## TlRbSn2O3 (R-3m, #166)
BEEF-vdW results
lowest photon energy hν with α ≥ 10 μm⁻¹: 1.852 eV
reflectivity at 589 nm: 28.77 %
real part of the complex refractive index at 589 nm: 2.892
absorption index k at 589 nm: 1.045
real part of the complex refractive index at 193 nm: 1.508
absorption index k at 193 nm: 1.200

## WO3 (P6322, #182)
TASK results
lowest photon energy hν with α ≥ 10 μm⁻¹: 2.644 eV
reflectivity at 589 nm: 25.60 %
real part of the complex refractive index at 589 nm: 3.049
absorption index k at 589 nm: 0.008
real part of the complex refractive index at 193 nm: 1.114
absorption index k at 193 nm: 1.459
lab value: WO3 (P21/c): refractive index 2.3

## RbNiO6I (P312, #149), pressurized to 6 GPa
DFT-PBEsol results
lowest photon energy hν with α ≥ 10 μm⁻¹: 1.644 eV
reflectivity at 589 nm: 20.64 %
real part of the complex refractive index at 589 nm: 2.372

## AlGeP (P3m1, #156)
DFT (r2SCAN) results
lowest photon energy hν with α ≥ 10 μm⁻¹: 2.544 eV
reflectivity at 589 nm: 31.99 %
real part of the complex refractive index at 589 nm: 3.602
real part of the complex refractive index at 193 nm: 1.325
absorption index k at 193 nm: 2.845